With rev-vdW-DF2//r²SCAN+rVV10, we obtain for the etch step (*Ge)2(*GeH)Ge(CH3) + H2O(g) → (*Ge)2Ge(CH3)(OH) + *GeH2 (H2O breaking the Ge-Ge dimer bond) on H/Ge(100)-(2×1) with H-Ge-Ge-H dimers (in-plane cell area of 1.28 nm²) (remark: not checked against measurements) a binding energy of the reactant to the surface (negative if bound) of -0.20 eV and a relative energy of the product (separated reactants = 0) of 0.14 eV.
With rev-vdW-DF2//r²SCAN+rVV10, we obtain for the reaction H2O → OH* + H* (dissociative adsorption) on bare Pt(111) (1.07 nm² cell) (remark: not checked against measurements; its electronic state is in doubt) a binding energy before reaction (negative if bound) of -0.37 eV, a product energy referenced to the separated reactants of 0.36 eV and a reaction energy for the lowest-energy site found, from separated reactants to product of 0.32 eV.